Simulation summary

Q: What does r²SCAN+rVV10 give for Hg7Cd24RuTe32 [P-43m]?
A: The modulus of rigidity is 13 GPa and the E is 37 GPa.

Q: What does GGA-PBEsol give for CoGe₂Nd₂ [C2/m, #12]?
A: The modulus of rigidity is 44 GPa and the E is 114 GPa.

Q: What does r²SCAN give for beta′-Mg₉Si₅?
A: The modulus of rigidity is 43 GPa and the E is 104 GPa.

Task: estimate the r²SCAN result for calcite lutetium borate.
Answer: modulus of rigidity 70 GPa and E 183 GPa

Q: What does r²SCAN+rVV10 give for Cu₁₆Ge₇Mg₈PtTe₃₂ [I4̄2m, #121]?
A: The modulus of rigidity is 17 GPa and the E is 46 GPa.

Q: What does r²SCAN give for MoPt₃ [Pm3̄m, #221]?
A: The modulus of rigidity is 110 GPa and the E is 291 GPa.

Q: What does r²SCAN give for AuGe₂Sr₂ [C2/m, #12]?
A: The modulus of rigidity is 29 GPa and the E is 73 GPa.

Task: estimate the r²SCAN+rVV10 result for Ca3MoO6 [P21/c].
Answer: modulus of rigidity 69 GPa and E 176 GPa

Q: What does r²SCAN give for GaMg₇ [P6̄m2, #187]?
A: The modulus of rigidity is 23 GPa and the E is 58 GPa.

Task: estimate the r²SCAN+rVV10 result for BeCu₂GeTe₄ [I4̄, #82].
Answer: modulus of rigidity 31 GPa and E 80 GPa

Task: estimate the r²SCAN result for BHf₂In [P6₃/mmc, #194].
Answer: modulus of rigidity 71 GPa and E 176 GPa

Q: What does r²SCAN give for gold(III) phosphate [C2/c, #15]?
A: The modulus of rigidity is 19 GPa and the E is 47 GPa.

Task: estimate the r²SCAN+U+rVV10 result for calcium ferrite [Cmcm, #63].
Answer: modulus of rigidity 93 GPa and E 239 GPa

Task: estimate the r²SCAN result for RbC₄O₄N₃H₂ [P2₁/c, #14].
Answer: modulus of rigidity 8 GPa and E 21 GPa

Task: estimate the DFT-LDA result for melilite-type Be₂O₇SiY₂.
Answer: modulus of rigidity 98 GPa and E 249 GPa

Q: What does GGA-PBEsol give for La₄O₁₂Ti₃ [R3̄, #148]?
A: The modulus of rigidity is 77 GPa and the E is 201 GPa.

Task: estimate the r²SCAN result for PtAg8 [I4/mmm].
Answer: modulus of rigidity 36 GPa and E 97 GPa

Q: What does r²SCAN+rVV10 give for CuMg8Cd16Zn7Se32 [C2]?
A: The modulus of rigidity is 16 GPa and the E is 45 GPa.

Q: What does r²SCAN give for Ba₂Cu₂Se₅Zr [C2/m, #12]?
A: The modulus of rigidity is 27 GPa and the E is 70 GPa.

Q: What does r²SCAN+U+rVV10 give for ClMn₂O₆Sb₃ [P2/c, #13]?
A: The modulus of rigidity is 14 GPa and the E is 37 GPa.

Q: What does r²SCAN give for Cu₂LiP₂Sm [P3̄m1, #164]?
A: The modulus of rigidity is 62 GPa and the E is 153 GPa.

Q: What does r²SCAN give for CSeZr₂ MAX phase [P6₃/mmc, #194]?
A: The modulus of rigidity is 110 GPa and the E is 269 GPa.

Q: What does r²SCAN+rVV10 give for PSb₂Sn₄ [R3̄m, #166]?
A: The modulus of rigidity is 35 GPa and the E is 85 GPa.

Task: estimate the r²SCAN result for MgO₆Sn₂Zn [R3, #146].
Answer: modulus of rigidity 90 GPa and E 233 GPa

Q: What does r²SCAN give for AgCu₄Tb [F4̄3m, #216]?
A: The modulus of rigidity is 43 GPa and the E is 115 GPa.

Task: estimate the r²SCAN result for Ag₂AlInO₄ [P2/m, #10].
Answer: modulus of rigidity 45 GPa and E 123 GPa

Q: What does r²SCAN give for LaTlZn [P6₃/mmc, #194]?
A: The modulus of rigidity is 41 GPa and the E is 99 GPa.

Task: estimate the r²SCAN result for AlGe₃La₂ [Imm2, #44].
Answer: modulus of rigidity 32 GPa and E 84 GPa

Task: estimate the r²SCAN result for VFeAs2 [Pbcn].
Answer: modulus of rigidity 72 GPa and E 173 GPa

Q: What does r²SCAN give for NiSnP [Pbca]?
A: The modulus of rigidity is 72 GPa and the E is 178 GPa.

Q: What does r²SCAN give for Al₆LaNi [P4/mmm, #123]?
A: The modulus of rigidity is 63 GPa and the E is 154 GPa.

Task: estimate the r²SCAN+rVV10 result for MoO₃₃Pb₂₇Ti₂ [P1, #1].
Answer: modulus of rigidity 21 GPa and E 54 GPa